DFT results

[r2SCAN] Li5Cl2F3 (P4/nmm): density ρ = 2.19 g/cm3, cohesion energy = 3.99 eV per atom
[r2SCAN+rVV10] orthorhombic AgHgSbSeS2 (Cmc21): density ρ = 6.40 g/cm3, cohesion energy = 2.78 eV per atom
[r2SCAN+rVV10] α-ZrI2 (P21/m): density ρ = 5.94 g/cm3, energy relative to the most stable decomposition products = -57 meV per atom, cohesion energy = 4.01 eV per atom
[r2SCAN] LaGdAgSbTe2 (Cmcm): density ρ = 7.18 g/cm3, energy relative to the most stable decomposition products = 71 meV per atom, cohesion energy = 4.25 eV per atom
[r2SCAN+rVV10] Li2CuN (Pnma): density ρ = 3.62 g/cm3, energy relative to the most stable decomposition products = 17 meV per atom, cohesion energy = 3.40 eV per atom
[PBE] 4H-ZnS (P63mc): density ρ = 4.01 g/cm3, energy relative to the most stable decomposition products = -542 meV per atom, cohesion energy = 2.90 eV per atom [experiment: ZnS (phase not stated): cohesive energy 3.16 eV per atom; ZnS (wurtzite, P63mc): density 4.09 g/cm³ (natural mineral)]
[r2SCAN] orthorhombic MgFe2CrO6 (Ima2): density ρ = 4.43 g/cm3, energy relative to the most stable decomposition products = 83 meV per atom, cohesion energy = 5.20 eV per atom
[r2SCAN] tetragonal Na2MgMoO5 (P4/nmm): density ρ = 3.38 g/cm3, energy relative to the most stable decomposition products = 119 meV per atom, cohesion energy = 4.92 eV per atom
[r2SCAN] La2NiMoO6 (P21/c): density ρ = 6.96 g/cm3, energy relative to the most stable decomposition products = 107 meV per atom, cohesion energy = 6.27 eV per atom
[r2SCAN] tetragonal Li2ZrSiO5 (P4/nmm): density ρ = 3.60 g/cm3, energy relative to the most stable decomposition products = 57 meV per atom, cohesion energy = 6.09 eV per atom
[r2SCAN] orthorhombic Eu2NiRh (Amm2): density ρ = 8.21 g/cm3, energy relative to the most stable decomposition products = 64 meV per atom, cohesion energy = 3.89 eV per atom, Fermi-level density of states = 1.74 per eV per atom
[r2SCAN] cubic InAcTe2 (Fm-3m): density ρ = 7.45 g/cm3, energy relative to the most stable decomposition products = 152 meV per atom, cohesion energy = 3.79 eV per atom